{"formula": "Ba1 O5 Pd1 Y2", "sg": "P4/mbm, No. 127", "xc": "r2SCAN", "average linear thermal expansion coefficient at 300 K [ppm/°C]": 11.9, "mean αL (300–1000 K) [ppm/°C]": 13.1, "αL (full QHA, 300 K) [ppm/°C]": 12.9, "thermodynamic Gruneisen parameter (300 K)": 2.06, "isochoric temperature derivative of pressure at 300 K [MPa/K]": 5.1, "ΔVZP/V_static [% of volume]": 0.70}
{"formula": "L12 FePd3", "xc": "r2SCAN", "average linear thermal expansion coefficient at 300 K [ppm/°C]": 13.1, "mean αL (300–1000 K) [ppm/°C]": 13.6, "αL (full QHA, 300 K) [ppm/°C]": 14.5, "electronic part of the thermal expansion [ppm/°C]": 0.1, "thermodynamic Gruneisen parameter (300 K)": 2.57, "isochoric temperature derivative of pressure at 300 K [MPa/K]": 7.2}
{"formula": "tetragonal platinum(II) sulfide", "xc": "r2SCAN", "average linear thermal expansion coefficient at 300 K [ppm/°C]": 4.1, "mean αL (300–1000 K) [ppm/°C]": 4.8, "αL (full QHA, 300 K) [ppm/°C]": 4.2, "thermodynamic Gruneisen parameter (300 K)": 0.87, "isochoric temperature derivative of pressure at 300 K [MPa/K]": 1.7, "ΔVZP/V_static [% of volume]": 0.36}
{"formula": "Ca1 Cd1 Ge1", "sg": "P-62m, No. 189", "xc": "r2SCAN", "average linear thermal expansion coefficient at 300 K [ppm/°C]": 17.8, "mean αL (300–1000 K) [ppm/°C]": 18.4, "αL (full QHA, 300 K) [ppm/°C]": 19.6, "electronic part of the thermal expansion [ppm/°C]": 0.1, "thermodynamic Gruneisen parameter (300 K)": 1.68, "isochoric temperature derivative of pressure at 300 K [MPa/K]": 2.9}
{"formula": "B27-titanium monoboride", "xc": "r2SCAN", "average linear thermal expansion coefficient at 300 K [ppm/°C]": 6.0, "mean αL (300–1000 K) [ppm/°C]": 7.6, "αL (full QHA, 300 K) [ppm/°C]": 6.1, "electronic part of the thermal expansion [ppm/°C]": 0.1, "thermodynamic Gruneisen parameter (300 K)": 1.34, "isochoric temperature derivative of pressure at 300 K [MPa/K]": 3.8, "experimental value": "linear thermal expansion coefficient 8.6 10⁻⁶/K"}
{"formula": "vanadium monoselenide (VSe)", "sg": "P63/mmc, No. 194", "xc": "r2SCAN", "average linear thermal expansion coefficient at 300 K [ppm/°C]": 11.1, "mean αL (300–1000 K) [ppm/°C]": 11.7, "αL (full QHA, 300 K) [ppm/°C]": 11.6, "thermodynamic Gruneisen parameter (300 K)": 1.30, "isochoric temperature derivative of pressure at 300 K [MPa/K]": 2.7, "ΔVZP/V_static [% of volume]": 0.50}
{"formula": "Ga4 O9 V2", "sg": "P-3c1, No. 165", "xc": "r2SCAN+U", "average linear thermal expansion coefficient at 300 K [ppm/°C]": 6.6, "mean αL (300–1000 K) [ppm/°C]": 8.1, "αL (full QHA, 300 K) [ppm/°C]": 6.8, "thermodynamic Gruneisen parameter (300 K)": 1.41, "isochoric temperature derivative of pressure at 300 K [MPa/K]": 4.5, "ΔVZP/V_static [% of volume]": 0.74}
{"formula": "CoRu3", "sg": "P-6m2", "xc": "r2SCAN", "average linear thermal expansion coefficient at 300 K [ppm/°C]": 8.5, "mean αL (300–1000 K) [ppm/°C]": 9.1, "αL (full QHA, 300 K) [ppm/°C]": 9.0, "electronic part of the thermal expansion [ppm/°C]": 0.1, "thermodynamic Gruneisen parameter (300 K)": 2.39, "isochoric temperature derivative of pressure at 300 K [MPa/K]": 7.3}